DFT results

PET-OMAD-S (machine-learned potential) gives CRh3Y [Pm-3m] (remark: without LO-TO splitting) a maximum zone-center phonon frequency (no LO-TO splitting) of 365 cm⁻¹.